formula	system	theory	remark	result
bare (10-10) β-Si3N4	C atom (bonded to 3 H and O) of intact adsorbed MeOH, adsorbate coverage of 0.76 per nm²	r2SCAN ΔSCF on r2SCAN+rVV10 geometries	not checked against measurements; less sure, as electrons probably drifted into a level that the hole pulls down	BE(C 1s) − BE(1s of C bonded to 3 H and O in gaseous MeOH) 1.44 eV; final-state (screening) part of the C 1s shift (relative to C bonded to 3 H and O in gaseous MeOH) -1.37 eV
clean m-ZrO2(-111)	C atom (in C2H6N; bonded to 3 H and N; C-N 1.44 Å) of reacted Zr(NMe2)4 (split into C6H18N3Zr (on O and Zr) and C2H6N (on Zr)), adsorbate coverage of 0.75 per nm²	r2SCAN ΔSCF on r2SCAN+rVV10 geometries	not checked against measurements; other products may be lower	C 1s core-level shift (CLS) vs. gas-phase Zr(NMe2)4 C bonded to 3 H and N, mean of 8 alike atoms -0.82 eV; initial-state part of the C 1s shift (relative to C bonded to 3 H and N in gaseous Zr(NMe2)4, a mean over 8 such atoms) 0.44 eV; final-state (screening) part of the C 1s shift relative to C bonded to 3 H and N in gaseous Zr(NMe2)4, a mean over 8 such atoms -1.26 eV
hydroxylated monoclinic HfO2(-111), with 2.3 terminal OH and 2.3 bridging OH per nm²	C atom (bonded to 3 H and C; 1.9 Å above the adsorbate-free surface's top heavy atom; one of 7 alike) of intact adsorbed Hf(NEt2)4, coverage 0.57 per nm²	r2SCAN ΔSCF on r2SCAN+rVV10 geometries	not checked against measurements; at best metastable, as a reacted form is lower	core-level C 1s binding-energy shift (relative to C bonded to 3 H and C in gaseous Hf(NEt2)4) -0.77 eV; initial-state part of the C 1s shift (relative to C bonded to 3 H and C in gaseous Hf(NEt2)4) 0.27 eV; final-state (screening) part of the C 1s shift (relative to C bonded to 3 H and C in gaseous Hf(NEt2)4) -1.04 eV
bare Rh(111) slab	C atom (bonded to H, 2 C and Pt) of intact adsorbed Pt(MeCp)Me3, adsorbate coverage of 1.01 per nm²	RPBE ΔSCF on r2SCAN+rVV10 geometries	not checked against measurements; partly dissociated, with a bond stretched by over 18%	core-level C 1s binding-energy shift (relative to C bonded to H, 2 C and Pt in gaseous Pt(MeCp)Me3, 1.43, 1.43 and 2.33 Å from its heavy neighbours, after adding the adsorbate-free surface's work function) -1.46 eV
bare Ge(100), with buckled dimers (p(2×2))	C atom (bonded to H, 2 C and Hf; one of 5 alike) of intact adsorbed HfCp(NMe2)3, coverage 0.78 per nm²	r2SCAN ΔSCF on r2SCAN+rVV10 geometries	not checked against measurements; partly dissociated, with a bond stretched by over 18%; less sure, as electrons probably drifted into a level that the hole pulls down	C 1s XPS chemical shift vs. C bonded to H, 2 C and Hf in the free HfCp(NMe2)3 molecule 0.21 eV; final-state relaxation contribution to the C 1s core-level shift, referenced to C bonded to H, 2 C and Hf in the free HfCp(NMe2)3 molecule -1.49 eV
bare Mo(110)	C atom (bonded to H, 2 C and Ru, and to Mo of the surface) of intact adsorbed RuCp2, coverage 0.89 per nm²	r2SCAN ΔSCF on r2SCAN+rVV10 geometries	not checked against measurements; partly dissociated, with a bond stretched by over 18%	work-function-corrected C 1s BE shift (adsorbate-free surface Φ added) relative to C bonded to H, 2 C and Ru in gas-phase Ru(C5H5)2 -1.10 eV; initial-state part of the C 1s shift (relative to C bonded to H, 2 C and Ru in gaseous RuCp2, after adding the adsorbate-free surface's work function) 1.51 eV; final-state (screening) part of the C 1s shift (relative to C bonded to H, 2 C and Ru in gaseous RuCp2, after adding the adsorbate-free surface's work function) -2.61 eV
TiN(111) with a complete NH monolayer at the would-be N positions	C atom (in CH3O3S, which has no bond to the surface; bonded to 3 H and S) of reacted MeSO3H (split into CH3O3S (with no bond to the surface) and H (on N)), adsorbate coverage of 1.08 per nm²	PBEsol ΔSCF on r2SCAN+rVV10 geometries	not checked against measurements; an idealized termination; other products may be lower; the hole is probably overscreened in this small cell; a charge-transfer final state, so the main line may lie higher	core-level C 1s binding-energy shift (relative to C bonded to 3 H and S in gaseous MeSO3H, after adding the adsorbate-free surface's work function) -3.46 eV
SiO2 (amorphous, 4.1 surface OH per nm²)	C atom (in a molecule with no bond to the surface; bonded to 3 H and C; one of 3 alike) of intact adsorbed tBuCOOH, adsorbate coverage of 0.69 per nm²	HSE06 ΔSCF on r2SCAN+rVV10 geometries	not checked against measurements; one small patch, and a learned potential made the glass; the surface is metastable, as it has a lower form	core-level C 1s binding-energy shift (relative to C bonded to 3 H and C in gaseous tBuCOOH, a mean over 3 such atoms) -0.51 eV
β-phase Ga2O3 (010) facet with a hydroxyl layer of 5.8 terminally bound and 5.8 bridge-bonded OH per nm²	C atom (in C2F3O2; bonded to 2 O and C) of the adsorbed product of the step OH* + CF3COOH → O2CCF3* + H2O, adsorbate coverage of 0.73 per nm²	r2SCAN ΔSCF on r2SCAN+rVV10 geometries	not checked against measurements; the product may have lower forms; less sure, as electrons probably drifted into a level that the hole pulls down	C 1s core-level shift (CLS) from the line of C with bonds to 2 O and to C in gas-phase CF3COOH -2.19 eV; C 1s BE shift due to final-state effects (ref. C bound to 2 O and C in CF3COOH vapour) -1.71 eV
HfO2 (amorphous) contacted on both sides by Ti3AlC(001)	C atom (bonded to 6 Ti at 2.07 to 2.12 Å; 2.9 Å from the defect's centre; 2.0 Å into the electrode from the electrode's outer plane) at interstitial H (4.0 Å into the electrode from the electrode's outer plane) in a stack	PBEsol ΔSCF on r2SCAN geometries	atoms' shifts narrowly missed their lab check; one small model of the interface; the stack's own moments are left out	change in the same atom's C 1s binding energy on introducing the defect 0.03 eV; initial-state component of the C 1s CLS vs. the same atom in the defect-free cell 0.03 eV; final-state contribution to the C 1s core-level shift relative to the same atom without the defect 0.00 eV
Si(100)-(2×1) with every dimer capped by one OH and one H, the OH groups aligned on one side of the row	C atom (in a molecule with no bond to the surface; bonded to H, C and N; C-C 1.37 Å, C-N 1.38 Å) of intact adsorbed imidazole, adsorbate coverage of 0.85 per nm²	r2SCAN ΔSCF on r2SCAN+rVV10 geometries	not checked against measurements; the surface is metastable, as it has a lower form	core-level C 1s binding-energy shift (relative to C bonded to H, C and N in gaseous imidazole, 1.37 and 1.37 Å from its heavy neighbours) -0.16 eV; initial-state part of the C 1s shift (relative to C bonded to H, C and N in gaseous imidazole, 1.37 and 1.37 Å from its heavy neighbours) 1.14 eV; final-state (screening) part of the C 1s shift (relative to C bonded to H, C and N in gaseous imidazole, 1.37 and 1.37 Å from its heavy neighbours) -1.30 eV
bare Cu(111) slab	C atom (bonded to 2 H and 2 C; one of 2 alike) of intact adsorbed (1,3-cyclohexadiene)(methylcyclopentadienyl)iridium, adsorbate coverage of 0.67 per nm²	RPBE ΔSCF on r2SCAN+rVV10 geometries	not checked against measurements; partly dissociated, with a bond stretched by over 18%; a charge-transfer final state, so the main line may lie higher	core-level C 1s binding-energy shift (relative to C bonded to 2 H and 2 C in gaseous Ir(MeCp)(chd), after adding the adsorbate-free surface's work function) -0.07 eV
SiO2 layer on the 4H-SiC(1-100) surface	C atom (bonded to 1 C at 1.66 Å and 3 Si at 1.88 to 1.94 Å; bonded to the added C; 1.3 Å into the 4H-SiC from the interface) at C on Si's site (charge 0; 2.0 Å into the 4H-SiC from the interface) in a stack	PBEsol ΔSCF on HSE06 geometries	atoms' shifts narrowly missed their lab check; one small model of the interface	change in the same atom's C 1s binding energy on introducing the defect 0.60 eV; initial-state component of the C 1s CLS vs. the same atom in the defect-free cell 0.69 eV; final-state contribution to the C 1s core-level shift relative to the same atom without the defect -0.09 eV
bare W(110) slab	C atom (bonded to H, 2 C and Co; one of 5 alike) of intact adsorbed CoCp(CO)2, adsorbate coverage of 0.88 per nm²	PBEsol ΔSCF on r2SCAN+rVV10 geometries	not checked against measurements; at best metastable, as a reacted form is lower	core-level C 1s binding-energy shift (relative to C bonded to H, 2 C and Co in gaseous CoCp(CO)2, after adding the adsorbate-free surface's work function) -1.50 eV
hydroxylated (0001) surface of wurtzite ZnO with 5.6 bridging OH groups per nm²	C atom (in CH3; bonded to 3 H, and to Zn of the surface) of reacted AlMe3 (split into C2H6Al (on O) and CH3 (on Zn)), adsorbate coverage of 0.92 per nm²	PBEsol ΔSCF on r2SCAN+rVV10 geometries	not checked against measurements; the slab has an unscreened polarization field; other products may be lower	C 1s core-level shift with respect to C bound to 3 H and Al in gaseous TMA -2.98 eV
bare Ir(111) slab	C atom (in C2H6Al; bonded to 3 H and Al) of the adsorbed product of the step AlHMe2 → AlMe2* + H*, adsorbate coverage of 0.98 per nm²	RPBE ΔSCF on r2SCAN+rVV10 geometries	not checked against measurements; the product may have lower forms	core-level C 1s binding-energy shift (relative to C bonded to 3 H and Al in gaseous AlHMe2, after adding the adsorbate-free surface's work function) -0.93 eV
RuAl(110) (clean surface)	C atom (in C4H9S; bonded to 2 H and 2 C; one of 2 alike) of reacted BuSH (split into C4H9S (on Ru) and H (on Ru)), adsorbate coverage of 1.00 per nm²	RPBE ΔSCF on r2SCAN+rVV10 geometries	not checked against measurements; other products may be lower	core-level C 1s binding-energy shift (relative to C bonded to 2 H and 2 C in gaseous BuSH, the lower in binding energy of 2 such, after adding the adsorbate-free surface's work function) -1.32 eV
Ru(0001) with one hcp-bound O atom per four top-layer Ru atoms (2×2 periodicity)	C atom (bonded to 3 H and Zn; one of 2 alike) of intact adsorbed ZnMe2, adsorbate coverage of 0.99 per nm²	PBEsol ΔSCF on r2SCAN+rVV10 geometries	not checked against measurements; at best metastable, as a reacted form is lower	ΔBE(C 1s) + Φ(adsorbate-free surface), relative to C coordinated to 3 H and one Zn in gaseous ZnMe2 -1.55 eV
amorphous InGaZnO4 with 6.9 OH per nm²	C atom (bonded to H and 2 C; C-C 1.38 to 1.45 Å) of intact adsorbed Pt(MeCp)Me3, coverage 0.86 per nm²	HSE06 ΔSCF on r2SCAN+rVV10 geometries	not checked against measurements; one small patch, and a learned potential made the glass; the surface is metastable, as it has a lower form; partly dissociated, with a bond stretched by over 18%; a bond of the surface opens	core-level C 1s binding-energy shift (relative to C bonded to H, 2 C and Pt in gaseous Pt(MeCp)Me3, 1.43, 1.43 and 2.33 Å from its heavy neighbours) -1.35 eV
anatase TiO2(001) hydroxylated to 4.7 terminal OH groups/nm²	C atom (in C6H15O3Ti; bonded to 2 H, O and C; one of 3 alike) of the adsorbed product of the step O-H* + Ti(OEt)4 → O-Ti(OEt)3* + EtOH, adsorbate coverage of 0.78 per nm²	PBEsol ΔSCF on r2SCAN+rVV10 geometries	not checked against measurements; the real surface's full reconstruction is left out; the product may have lower forms	core-level C 1s binding-energy shift (relative to C bonded to 2 H, O and C in gaseous Ti(OEt)4) -0.02 eV
GaAs(110) (clean surface)	C atom (bonded to H, 2 C and Pt) of intact adsorbed Pt(MeCp)Me3, adsorbate coverage of 0.74 per nm²	PBEsol ΔSCF on r2SCAN+rVV10 geometries	not checked against measurements; partly dissociated, with a bond stretched by over 18%	core-level C 1s binding-energy shift (relative to C bonded to H, 2 C and Pt in gaseous Pt(MeCp)Me3, 1.42, 1.43 and 2.33 Å from its heavy neighbours) -1.14 eV
clean, distorted cubic TaN(100) surface	C atom (bonded to 3 F and C) of intact adsorbed CF3COOH, adsorbate coverage of 0.65 per nm²	PBEsol ΔSCF on r2SCAN+rVV10 geometries	not checked against measurements; the thin slab distorts; the surface is metastable, as it has a lower form; the slab is probably too thin, so it may be 0.4 eV off	C 1s binding energy shift with respect to C bound to 3 F and another C in gaseous CF3COOH (adsorbate-free surface's work function added) -3.75 eV
bare, unpassivated (1-102) surface of the α polymorph of Al2O3	C atom (in C5H7O2; bonded to O and 2 C; one of 2 alike) of reacted acetylacetone (enol) (split into C5H7O2 (on Al) and H (on O)), adsorbate coverage of 0.82 per nm²	HSE06 ΔSCF on r2SCAN+rVV10 geometries	not checked against measurements; other products may be lower; less sure, as electrons probably drifted into a level that the hole pulls down	core-level C 1s binding-energy shift relative to C bonded to O and 2 C in gaseous Hacac, C-O 1.25 Å, C-C 1.43 to 1.50 Å -0.58 eV
bare Pt(111) slab	C atom (in C11H10Co2O5; bonded to O and Co; C-O 1.14 Å, C-Co 1.75 Å) of the adsorbed product of the step CCTBA → CO* + C11H10Co2O5* (CCTBA dissociates at its Co-C bond), adsorbate coverage of 0.94 per nm²	r2SCAN ΔSCF on r2SCAN+rVV10 geometries	not checked against measurements; the program warned about the relaxation's electronic state; the product may have lower forms	core-level C 1s binding-energy shift (relative to C bonded to O and Co in gaseous CCTBA, a mean over 6 such atoms, after adding the adsorbate-free surface's work function) -1.64 eV; initial-state part of the C 1s shift (relative to C bonded to O and Co in gaseous CCTBA, a mean over 6 such atoms, after adding the adsorbate-free surface's work function) 0.64 eV; final-state (screening) part of the C 1s shift (relative to C bonded to O and Co in gaseous CCTBA, a mean over 6 such atoms, after adding the adsorbate-free surface's work function) -2.28 eV